DFT results

1. Na3LiGe2O6 (C2/m, no. 12), compare: mixture: BEEF-vdW formation energy calculated with the BEEF-vdW functional -1.782 eV/atom, formation energy uncertainty from the BEEF-vdW ensemble 0.203 eV/atom, spread of ΔE = E − E(competing-phase mixture) 26 meV per atom, fraction of the ensemble in which it is lower in energy than the mixture of competing phases 0.0 %
2. NaScF4 (P3): HSE06 computed smallest direct gap 8.60 eV
3. LiFeMoI6 (P312, no. 149): r2SCAN+U+rVV10 net magnetic moment μ 0.0 μB/atom
4. TlBa2TaO6 (I4/m, no. 87): HSE06 computed band gap 3.8 eV